DFT results

DFT-r2SCAN predicts that PdAgAu (I4mm) has a volume per atom of 16 Å³ per atom.

DFT-r2SCAN gives Sc5Sn2Bi2 (Cmce, no. 64) a volume per atom of 25 Å³ per atom.

DFT-r2SCAN predicts that Sc3Ni7Ga2 (R-3m, no. 166) has a volume per atom of 14 Å³ per atom.

DFT-r2SCAN predicts that Cs2Pu3O6 (C2/m, no. 12) has a volume per atom of 21 Å³ per atom.